compound & symmetry & case & method & remark & result \\
\hline
C-type O3Sc2 & - & Cu_i, ground-state configuration along the migration path & PBEsol & a rival form or path lies close; not checked against measurements & ΔV_rel (q = +2, EF = EV) 8.6 Å^3; relaxation volume at charge +2, Fermi level at the bottom of the conduction band 10.6 Å^3 \\
alpha-quartz O2Si & - & Li_i-S_O, total magnetic moment 0 μB for q = +1 and 1 μB for q = 0 & DD-r2SCAN & one charge is never the lowest (negative U); the pair isn't bound at some charges & configuration coordinate displacement ΔQ for the +1/0 transition 7.64 amu^½ Å; max. atomic displacement, +1/0 1.01 Å \\
reaction HCOOH* → HCO* + OH* on Ir(211) precovered with 1.6 (EtCp) per nm² & - & simulation cell of 1.82 nm² in the surface plane & rev-vdW-DF2 & this method missed its lab check on clean surfaces' barriers; the clean surface's cell may differ in width & change in transition-state energy from the clean surface, with both energies relative to the gas 0.10 eV \\
ordered In0.25Al0.75As & P-43m & Zr_In, chemically ordered alloy & DD-RSH-CAM & a lower state may be missing; this method missed its lab check on levels & zero-phonon transition energy for hole capture by the q = 0 defect 1.45 eV; E_rel (h⁺ capture at q = 0) 0.12 eV; vertical emission energy for radiative hole capture by the 0 state 1.34 eV; emission linewidth at room temperature for hole capture by the 0 charge state 0.18 eV \\
aqueous oxidation of the Si-Si bond of SiH(OSiH3)(SiH3)-SiH3 (a cluster model of silicon's native oxide) by ClO⁻ & - & extra explicit H2O: 3, etchant: 1 mol/L, mechanism: one-step oxidation & ωB97M-V/SMD//B3LYP-D4 & this method missed its lab check; only the oxidant's O transfer was searched, and its Cl transfer may be much faster & largest free energy barrier at 25 °C measured from the reactants or any preceding minimum 43.0 kJ mol⁻¹; log10 of the Eyring rate constant per bond (s⁻¹) at 25 °C and 1 M etchant 5.3; base-10 logarithm of the second-order rate constant per bond in L/(mol·s) from the Eyring equation at 25 °C and infinite dilution 5.3 \\
non-crystalline Ga-Zn oxide of metal composition Ga:Zn = 1:5 & - & O atom (neighbours Zn at 1.90 Å (which has 4 O), Zn at 1.96 Å (3 O), Zn at 2.01 Å (4 O); 1.62 Å from the defect) at an O vacancy holding one H (charge 0; as H on metal; the missing O was bonded to 2 Ga and 1 Zn; nearest metals Ga at 1.9 Å, Ga at 2.1 Å, Zn at 2.5 Å, Zn at 2.8 Å and Zn at 2.8 Å) & HSE06 on r2SCAN geometries & not checked against measurements; a learned potential made the glass; it may ionize in a larger cell; this form is never the stable one in HSE06 & ¹⁷O a_iso -42.0 MHz; principal ¹⁷O hyperfine coupling constant of smallest magnitude -27.4 MHz; intermediate-magnitude principal value of the ¹⁷O hyperfine tensor -27.9 MHz; principal ¹⁷O hyperfine coupling constant of largest magnitude -70.8 MHz \\
gaseous SiHF2Cl & - & name: chlorodifluorosilane & G0W0@ωB97X-D3(BJ)//ωB97X-D3(BJ) & not checked against measurements & IE of occupied level 9, numbered from the top with degenerate levels merged 20.2 eV; IE of occupied level 10, numbered from the top with degenerate levels merged 26.4 eV; IE of occupied level 11, numbered from the top with degenerate levels merged 38.2 eV \\
(111) surface of CdF2 & - & reaction Cd* + 2 F* + Ga(NMe2)3(g) → Cd vacancy + CdF(NMe2)(g) + GaF(NMe2)2(g) at a top Cd atom (originally bonded to 7 F), lateral cell area of 1.50 nm² & HSE06-D3(BJ)//r2SCAN+rVV10 & r2SCAN+rVV10 missed its lab check on which materials etch & overall reaction energy per removed atom 4.08 eV \\
HfO2(-111) (monoclinic, hydroxylated, terminal OH 2.3/nm², bridging OH 2.3/nm²) & - & band of the Mo-O stretch of OH bonded to Hf and Mo (one mode per cell) at the reacting site after the step O-MoF5* + H2O → O-MoF4(OH)* + HF (earlier: MoF6 binds at O-H and loses F as HF), lateral cell size 1.3 nm² & r2SCAN+rVV10 & such values missed their lab check in r2SCAN+rVV10; other bonds also changed, which the equation doesn't show; the product may have lower forms & harm. freq. 502 cm^-1 \\
the aqueous reaction SiF3(Si(GeH3)2(SiH3)) + H2O2 → SiF3(OSi(GeH3)2(SiH3)) + H2O & - & undissociated molecules at 1 mol/L in pure water, no explicit solvent & r2SCAN-D4/SMD//B3LYP-D4 & checked against only a few measurements & G(products) − G(reactants) at 25 °C -491.9 kJ mol⁻¹ \\
dissociation of aqueous [Fe(C6H4O2)(H2O)4] into [Fe(C6H4O2)(OH)(H2O)2]⁻, H⁺ and H2O & - & ligand, in any protonation state: catecholate & r2SCAN-D4/SMD//B3LYP-D4 with 12 explicit outer waters & the same calculation in ωB97M-V/SMD missed its lab check; the method's mean absolute error on like measurements is 2.6 log units & pK_a at 25 °C 8.2 \\
P diffusion along the symmetric tilt grain boundary of hcp Ru with boundary plane (11-21) and tilt axis [1-100] & - & - & PBEsol & the same calculation in r2SCAN missed its lab check & migration barrier of the P_Ru–V_Ru complex in the [1-100] direction 1.50 eV; migration barrier of the P_Ru–V_Ru complex in the [11-2-6] direction 1.66 eV; Em of the P interstitial/interstitialcy along [1-100] 1.03 eV; Em of the P interstitial/interstitialcy along [11-2-6] 1.16 eV \\
hexagonal La2O3 & P-3m1 & Hf_La-F_O, lowest-energy configuration for each charge state & r2SCAN & not checked against measurements & ΔV_rel (q = -1, EF = EV) 0.2 Å^3; relaxation volume at charge -1, Fermi level at the bottom of the conduction band -0.1 Å^3 \\
alpha-GaN & - & P_N-Ca_Ga, charge 0, spin 1/2, about C3v symmetry, nucleus: N with 4 Ga at 1.95 to 1.97 Å, 3.13 Å from the atom with the most spin, mean of 3 alike & HSE06 & - & ¹⁴N A-tensor eigenvalue of smallest magnitude 4.26 MHz; ¹⁴N HFC principal value Aii (second largest in magnitude) 4.33 MHz; ¹⁴N HFC tensor principal value of greatest magnitude 14.1 MHz; core polarisation term of the ¹⁴N isotropic HFCC -3.21 MHz \\
CSi & P63mc & He interstitial at the Si-core 90° basal Shockley partial dislocation, 4H polytype, Burgers vector 1/3⟨1-100⟩, line along ⟨11-20⟩, glide plane (0001), core structure: glide set, with the double-period reconstruction, one defect per 12.3 Å of line & r2SCAN & this method missed its lab check in Si & segregation energy to the dislocation for charge state 0, sign chosen so that positive means attraction 0.59 eV \\
InAlP2 (P-4m2) with C on 3.12% of the In sites (3.4×10²⁰ cm⁻³) & - & ordered alloy, periodic array of neutral dopants, at the undoped r2SCAN lattice, site symmetry m, no spin-orbit coupling & r2SCAN & not checked against measurements; another form is close in energy, and other methods may prefer it & theoretical band-centre energy of the second-lowest minority-spin gap-state band, referenced to the VBM 1.87 eV; theoretical E_min − E_VBM of the second-lowest minority-spin in-gap impurity band 1.60 eV; theoretical top of the second-lowest minority-spin impurity band in the gap above the valence band edge 2.06 eV; band filling of the second-lowest minority-channel impurity band inside the gap 0.0 %; carbon fraction of the 2nd-lowest minority-spin impurity band in the gap 12 %; contribution of the neighbors of C to the second-lowest minority-spin impurity band in the gap 21 % \\
C interstitial defect in the vicinity of the nitrided SiO2/4H-SiC{0001} polar-face interface & - & 1.8 Å into the amorphous SiO2 from interface 1, the Si face, (0001), of 4H-SiC against nitrided SiO2, bonded to 1 C + 1 H at charge +2, bonded to 1 C + 2 Si at charge -2, Fermi level at the VBM of 4H-SiC, against graphite & r2SCAN & one site in one model; not checked against measurements & formation energy of the -1 charge state 2.90 eV \\
substitutional In on the As site near the In-terminated InAs(001) surface covered with HfO2 & - & 8.2 Å into the InAs from interface 1, the upper cation-terminated (001) face of InAs against HfO2, at a site bonded to 4 In, Fermi level at the VBM of InAs, against tetragonal In and grey As & HSE06 & one site in one model; a hybrid's energy for a metal is a doubtful reference; not checked against measurements & formation energy of the +1 charge state 2.35 eV; formation energy of the 0 charge state 2.58 eV; formation energy of the -1 charge state 3.16 eV; formation energy of the -2 charge state 4.04 eV \\
interstitial oxygen near the interface between amorphous HfO2 and the underlying amorphous Al2O3 & - & depth of 5.1 Å in amorphous Al2O3 from interface 2, 2 O neighbor(s) in charge state +2, 3 Al neighbor(s) in charge state -2, EF = E_VBM of a-HfO2, referenced to molecular O2 & HISS & one site in one model; includes a wider rearrangement of the stack; the defect moves or rebonds away from this site; not converged with the cell's size; not checked against measurements & formation energy of the -2 charge state 4.49 eV \\
non-crystalline In-Ga oxide of metal composition In:Ga = 1:2 & - & O atom (bonded to 2 In and 1 Ga; 2.61 Å from the defect) at an O vacancy holding two H (charge +2; as one H on metal and a hydroxyl; the missing O was bonded to 2 Ga; nearest metals Ga at 1.8 Å, Ga at 2.0 Å, Ga at 2.7 Å, In at 3.3 Å and In at 3.5 Å) & r2SCAN & not checked against measurements; a learned potential made the glass; without the cell's charged background, about 0.2 eV higher per unit of positive charge; with the core hole its sign may differ & O 1s binding energy shift without final-state effects, relative to the O average in the defect-free film 0.00 eV; O 1s binding energy shift in the initial-state approximation, relative to the same atom without the defect 0.34 eV \\
bare CoSi2(111), ending in a Si-Co-Si trilayer & - & Si atom (bonded to 3 H, and to Co and Si of the surface) of intact adsorbed SiH3, coverage 0.91 per nm² & r2SCAN+rVV10 & - & Si-H bond length (min) 1.49 Å; Si-H bond length (max) 1.70 Å; adsorbate–surface Si–Co bond length 2.22 Å; Si–Si bond distance to the substrate surface 2.45 Å; height z (z = 0 at the top heavy atom of the adsorbate-free surface) 1.7 Å \\
non-crystalline In-Zn oxide of metal composition In:Zn = 2:1 & - & 24 Zn atoms, pristine, quenched model 8 & HSE06 on r2SCAN geometries & such values missed their lab check; a learned potential made the glass & average absolute nuclear quadrupole coupling constant C_Q of ⁶⁷Zn across all sites 20.6 MHz; ⟨abs(C_Q)⟩ of ⁶⁷Zn over the 19 sites with 4 Zn–O bonds each 21.0 MHz; ⟨abs(C_Q)⟩ of ⁶⁷Zn over the 5 sites with 5 Zn–O bonds each 18.7 MHz \\
TiC & Fm-3m & F trapped at a vacancy of Ti, F next to 5 Ti and 2 C, host C displaced off the lattice sites & PBEsol on rescaled r2SCAN geometries & not checked against measurements; the lone vacancy reconstructs, with host C displaced off the lattice sites & ZPE-uncorrected E_bind(F_i–vacancy) with attraction taken as positive 3.51 eV; zero-point-corrected vacancy binding energy E_bind of interstitial F (ZPE from r2SCAN, positive when binding is favorable) 3.51 eV \\
rock-salt PbSe & - & Al_Pb & r2SCAN+rVV10 with HSE06 band edges & this method missed its lab check & q_max (stable charge states) 1 e; lowest stable net charge 0.00 e \\